First-principles data

According to r²SCAN with HSE06 band edges, a C-on-Al antisite in Al3BC3 (P6_3cm, #185) (site 4b at 1/3 2/3 0.03) has an unpaired electron number in the q = +1 state of 0.00 and an unpaired electron number in the q = 0 state of 1.

At the r²SCAN with HSE06 band edges level, a native Mo interstitial in BaMo3O10 (P2_1/c, #14) shows a luminescence band width at 300 K for capture of an electron by the defect with charge +6 of 0.60 eV.

At the r2SCAN meta-GGA level, the (103) surface of ordered Hf0.5Zr0.5O2 (I4_1md, #109) (2 O termination above HfZr (out of Hf3Zr), 2 O, 2 O and 2 O, from the bulk band edges) shows an E_vac − E_CBM of 3.5 eV.

At the HSE06 hybrid DFT level, Zn on Ga's site next to Zn on Ga's site in β-Ga2O3 (C2/m) (remark: the host may rearrange around Zn_Ga–Zn_Ga(+1)) shows a complex binding energy for (Zn(Ga)–Zn(Ga)) (q = +1) from Zn(Ga) (q = 0) + Zn(Ga) (q = +1) (positive = bound) of 1.03 eV.